First-principles data

Formula  Theory  Remark  lg(k_fwd/s⁻¹) at 200 °C  lg(k_fwd/s⁻¹) at 300 °C  lg(k_fwd/s⁻¹) at 400 °C  log10 of the reverse rate constant in s⁻¹ at 300 °C, per site at unit coverages  log10 of the reactive sticking coefficient at 300 °C
H elimination from adsorbed cyclo[C(CH2CH3)CH2CH2CH2CH] to adsorbed cyclo[C(CH2CH3)CH2CH2CHCH] plus adsorbed H on the Al-terminated NiAl(100) surface  harmonic transition-state theory on rev-vdW-DF2  this method missed its lab check on barriers  5.1  6.5  7.5  2.6  0.0